Computed values

r²SCAN predicts that RaSr2O3 [P-3m1] has a d_NN(Sr–O) of 2.62 Å and a d_NN(Ra–O) of 2.79 Å.
r²SCAN+rVV10 gives C4H7BrINS2 [Cc] a d_NN(C–H) of 1.09 Å, a d_NN(C–N) of 1.32 Å, a d_NN(C–S) of 1.70 Å, a d_NN(S–I) of 2.59 Å and a d_NN(I–Br) of 2.77 Å.
r²SCAN gives Al1 Ca1 O6 Te1 [P-31c] a d_NN(Al–O) of 1.91 Å, a d_NN(Te–O) of 1.92 Å and a d_NN(Ca–O) of 2.36 Å.
r²SCAN predicts that Ge3 La2 P1 Pd4 [P-4m2] has a d_NN(Pd–Ge) of 2.48 Å, a d_NN(Pd–P) of 2.48 Å and a d_NN(La–Ge) of 3.25 Å.
r²SCAN+rVV10 predicts that the strontium bismuth sulfide SrBiS3 [P212121] has a shortest S–S distance of 2.09 Å, a d_NN(Bi–S) of 2.52 Å and a d_NN(Sr–S) of 2.93 Å.
r²SCAN+rVV10 predicts that Y3AsTe2 [P-3m1] has a d_NN(Y–As) of 2.87 Å and a d_NN(Y–Te) of 3.06 Å.
r²SCAN+rVV10 gives SrAg2SnSe2S2 [C2] a d_NN(Sn–S) of 2.41 Å, a d_NN(Ag–S) of 2.48 Å, a d_NN(Sn–Se) of 2.53 Å and a d_NN(Sr–Se) of 3.24 Å.
r²SCAN gives YV2Co2 [I4/mmm] a d_NN(V–Co) of 2.32 Å and a d_NN(Y–Co) of 3.09 Å.
r²SCAN predicts that intermetallic SrAu6Sn2 [P4/mmm] has a d_NN(Au–Sn) of 2.72 Å, a shortest Au–Au distance of 2.89 Å and a d_NN(Sr–Au) of 3.61 Å.
r²SCAN+rVV10 predicts that Se2S [P1] has a d_NN(Se–S) of 2.20 Å and a shortest Se–Se distance of 2.35 Å.
r²SCAN gives As1 Hf2 Ni1 P1 [P63/mmc] a d_NN(Ni–As) of 2.22 Å and a d_NN(Hf–P) of 2.60 Å.
r²SCAN+rVV10 predicts that the lanthanum magnesium indium telluride LaMgInTe3 [Cmcm] has a d_NN(Mg–Te) of 2.76 Å, a d_NN(La–Te) of 3.22 Å and a d_NN(In–Te) of 3.52 Å.
r²SCAN gives intermetallic Y2MgRu [P4/mmm] a d_NN(Y–Ru) of 2.93 Å and a shortest Mg–Mg distance of 3.44 Å.
r²SCAN+rVV10 predicts that Ge4 Se6 Si1 [Cc] has a d_NN(Si–Se) of 2.24 Å and a d_NN(Ge–Se) of 2.47 Å.
r²SCAN gives F5 H1 Na6 [C2/m] a d_NN(Na–F) of 2.29 Å and a d_NN(Na–H) of 2.33 Å.
r²SCAN+rVV10 gives the strontium mercury phosphide Sr2HgP2 [Cmc21] a d_NN(Hg–P) of 2.61 Å and a d_NN(Sr–P) of 2.98 Å.